Computed values

- MgO$_6$Zn$_5$ in C222, No. 21, (010)-plane biaxial strain: +0.8%: PET-OMAD-S (machine-learned potential) E$_{strained}$ − E$_{unstrained}$ 0.459 meV per atom, average of the two in-plane principal stresses (tension taken as positive) 0.785 GPa